DFT results

oxidative addition RhCl3(g) + PH3(g) → RhH(PH2)Cl3(g)
functional: ωB97X-D3(BJ)
remark: a ground state's spin is unsure; a species has a lower, rearranged form; the bond is only partly broken in the product
P···H distance for the cleaved bond in the product: 1.71 Å
product Mayer bond order for the broken phosphorus–hydrogen bond: 0.39
length of the newly formed Rh–P bond in the product: 2.28 Å
Mayer's bond order for the new rhodium-phosphorus bond in the reaction product: 0.87
length of the newly formed Rh–H bond in the product: 1.56 Å
Mayer's bond order for the new rhodium-hydrogen bond in the reaction product: 0.54